Computed values

Within r2SCAN, interstitial N (N_i) in Cu8Si (I4/mmm) is found to have a binding energy E_b of one inserted N atom of -1.39 eV, a volume change on inserting one N atom of 9.6 Å^3 and a N-induced change in net cell magnetic moment (one atom added) of 0.00 Bohr magnetons.

Within r2SCAN, interstitial N (N_i) in dinickel nitride (P4/mmm) is found to have a binding energy E_b of one inserted N atom of -1.84 eV, a volume change on inserting one N atom of 5.4 Å^3 and a N-induced change in net cell magnetic moment (one atom added) of 0.00 Bohr magnetons.

Within r2SCAN, interstitial N (N_i) in Hf8C2O (C2/m) is found to have a binding energy E_b of one inserted N atom of 3.66 eV, a volume change on inserting one N atom of 2.7 Å^3 and a N-induced change in net cell magnetic moment (one atom added) of 0.00 Bohr magnetons.

Within r2SCAN+rVV10, interstitial N (N_i) in Zn4Te3Se (P-43m) is found to have a binding energy E_b of one inserted N atom of -3.16 eV, a volume change on inserting one N atom of 9.3 Å^3 and a N-induced change in net cell magnetic moment (one atom added) of 1 Bohr magnetons.

Interstitial N (N_i) in Ru5Ta3B2 (P4/mbm) was studied in r2SCAN, where its binding energy E_b of one inserted N atom equals -0.53 eV, its volume change on inserting one N atom equals 7.2 Å^3 and its N-induced change in net cell magnetic moment (one atom added) equals 0.00 Bohr magnetons.

Within r2SCAN, interstitial N in LaMg6Ga2 (P4/mmm) (remark: sensitive to the k-mesh) is found to have a binding energy E_b of one inserted N atom of 1.46 eV.

Interstitial N (N_i) in Au12Pd5Ba2 (R-3m) was studied in r2SCAN, where its binding energy E_b of one inserted N atom equals -2.63 eV, its volume change on inserting one N atom equals 10.4 Å^3 and its N-induced change in net cell magnetic moment (one atom added) equals 0.00 Bohr magnetons.

Interstitial N (N_i) in Ru6WSc5 (Cmmm) was studied in r2SCAN, where its binding energy E_b of one inserted N atom equals 1.06 eV, its volume change on inserting one N atom equals 8.4 Å^3 and its N-induced change in net cell magnetic moment (one atom added) equals 0.00 Bohr magnetons.

Within r2SCAN, interstitial N in Ta2Nb3C4 (C2/m) is found to have a binding energy E_b of one inserted N atom of 1.67 eV, a volume change on inserting one N atom of 1.7 Å^3 and a N-induced change in net cell magnetic moment (one atom added) of 0.00 Bohr magnetons.

Within r2SCAN, interstitial N in SrCu2Ga3 (Cmcm) is found to have a binding energy E_b of one inserted N atom of 0.71 eV, a volume change on inserting one N atom of 3.3 Å^3 and a N-induced change in net cell magnetic moment (one atom added) of 0.00 Bohr magnetons.

Within r2SCAN, interstitial N (N_i) in A15 Nb3Si is found to have a binding energy E_b of one inserted N atom of 0.80 eV, a volume change on inserting one N atom of 7.2 Å^3 and a N-induced change in net cell magnetic moment (one atom added) of 0.00 Bohr magnetons.

Within LDA, interstitial N in WMo3 (Fm-3m) is found to have a binding energy E_b of one inserted N atom of -0.06 eV, a volume change on inserting one N atom of 7.4 Å^3 and a N-induced change in net cell magnetic moment (one atom added) of 0.00 Bohr magnetons.

Interstitial N (N_i) in γ-pentaniobium trisilicide was studied in r2SCAN, where its binding energy E_b of one inserted N atom equals 3.89 eV, its volume change on inserting one N atom equals -1.5 Å^3 and its N-induced change in net cell magnetic moment (one atom added) equals 0.00 Bohr magnetons.

Within r2SCAN, interstitial N (N_i) in Pt3Ge4 (R-3m) (remark: with the framework broken) is found to have a binding energy E_b of one inserted N atom of -1.64 eV.

Interstitial N (N_i) in Y4Si3 (I-43d) was studied in LDA, where its binding energy E_b of one inserted N atom equals 1.51 eV, its volume change on inserting one N atom equals 5.0 Å^3 and its N-induced change in net cell magnetic moment (one atom added) equals 0.00 Bohr magnetons.

Within r2SCAN, interstitial N (N_i) in In4Au2La (Pnma) is found to have a binding energy E_b of one inserted N atom of -0.02 eV, a volume change on inserting one N atom of 17.0 Å^3 and a N-induced change in net cell magnetic moment (one atom added) of 0.00 Bohr magnetons.

Interstitial N (N_i) in Ru3Ta (P-6m2) was studied in r2SCAN, where its binding energy E_b of one inserted N atom equals 0.94 eV, its volume change on inserting one N atom equals 6.0 Å^3 and its N-induced change in net cell magnetic moment (one atom added) equals 0.00 Bohr magnetons.

Within r2SCAN, interstitial N (N_i) in AlGa2Pt2 (P-3m1) is found to have a binding energy E_b of one inserted N atom of -2.04 eV, a volume change on inserting one N atom of 11.1 Å^3 and a N-induced change in net cell magnetic moment (one atom added) of 0.00 Bohr magnetons.

Interstitial N (N_i) in Zn2TeSe (R3m) was studied in r2SCAN+rVV10, where its binding energy E_b of one inserted N atom equals -3.12 eV, its volume change on inserting one N atom equals 11.4 Å^3 and its N-induced change in net cell magnetic moment (one atom added) equals 1 Bohr magnetons.

Within r2SCAN, interstitial N (N_i) in Ir3Si2 (P-3m1) is found to have a binding energy E_b of one inserted N atom of -3.26 eV, a volume change on inserting one N atom of 8.4 Å^3 and a N-induced change in net cell magnetic moment (one atom added) of 0.00 Bohr magnetons.

Interstitial N (N_i) in Nb14S5 (Pnma) was studied in PBEsol, where its binding energy E_b of one inserted N atom equals 2.42 eV, its volume change on inserting one N atom equals 4.8 Å^3 and its N-induced change in net cell magnetic moment (one atom added) equals 0.00 Bohr magnetons.

Within r2SCAN, interstitial N (N_i) in Mo2VC2 (R-3m) is found to have a binding energy E_b of one inserted N atom of 0.71 eV, a volume change on inserting one N atom of 4.1 Å^3 and a N-induced change in net cell magnetic moment (one atom added) of 0.00 Bohr magnetons.

Within r2SCAN, interstitial N (N_i) in Ga3ZnCa2 (Cm) is found to have a binding energy E_b of one inserted N atom of 0.26 eV, a volume change on inserting one N atom of 10.2 Å^3 and a N-induced change in net cell magnetic moment (one atom added) of 0.00 Bohr magnetons.

Interstitial N (N_i) in La8Ge5Bi (I-4) was studied in r2SCAN, where its binding energy E_b of one inserted N atom equals 1.29 eV, its volume change on inserting one N atom equals 10.0 Å^3 and its N-induced change in net cell magnetic moment (one atom added) equals 1.67 Bohr magnetons.

Within r2SCAN, interstitial N (N_i) in Ga4Ti2Tb (I4/mmm) (remark: 4f moments left out) is found to have a binding energy E_b of one inserted N atom of 0.93 eV, a volume change on inserting one N atom of 1.2 Å^3 and a N-induced change in net cell magnetic moment (one atom added) of 0.00 Bohr magnetons.

Within r2SCAN, interstitial N in L10 CoPt (P4/mmm) is found to have a binding energy E_b of one inserted N atom of -1.72 eV, a volume change on inserting one N atom of 6.9 Å^3 and a N-induced change in net cell magnetic moment (one atom added) of 0.09 Bohr magnetons.

Interstitial N (N_i) in γ-Ta2Ba4O9 (P63/m) was studied in r2SCAN (remark: with one O atom pushed out of its site), where its binding energy E_b of one inserted N atom equals -3.12 eV and its volume change on inserting one N atom equals 4.6 Å^3.

Interstitial N (N_i) in Al3Hf5N (P63/mcm) was studied in r2SCAN, where its binding energy E_b of one inserted N atom equals 2.05 eV, its volume change on inserting one N atom equals 3.3 Å^3 and its N-induced change in net cell magnetic moment (one atom added) equals 0.00 Bohr magnetons.

Interstitial N (N_i) in PtAs (P-3m1) was studied in r2SCAN, where its binding energy E_b of one inserted N atom equals -2.81 eV, its volume change on inserting one N atom equals 10.7 Å^3 and its N-induced change in net cell magnetic moment (one atom added) equals 0.00 Bohr magnetons.

Within r2SCAN, interstitial N in HfZr2N4 (Cmcm) is found to have a binding energy E_b of one inserted N atom of -2.10 eV, a volume change on inserting one N atom of 13.6 Å^3 and a N-induced change in net cell magnetic moment (one atom added) of 1 Bohr magnetons.

Within r2SCAN, interstitial N (N_i) in V2Hf2C3 (C2/m) is found to have a binding energy E_b of one inserted N atom of 1.39 eV, a volume change on inserting one N atom of 0.6 Å^3 and a N-induced change in net cell magnetic moment (one atom added) of 0.00 Bohr magnetons.

Interstitial N in NiZnSb (F-43m) was studied in r2SCAN (remark: with the framework broken), where its binding energy E_b of one inserted N atom equals -2.57 eV.